Within DFT-r2SCAN, YGeS (space group I4/mmm) is found to have a daylight transmittance of a 10 nm film of 50 %.
Within r2SCAN+U+rVV10, BrNiO (space group P4/nmm, No. 129) is found to have a daylight transmittance of a 10 nm film of 68 %.
Within r2SCAN+rVV10, Cs2KTe3 (space group Cmcm, No. 63) is found to have a daylight transmittance of a 10 nm film of 86 %.
Within DFT-r2SCAN, Ca2Pt2Si (space group C2/c, No. 15) is found to have a daylight transmittance of a 10 nm film of 32 %.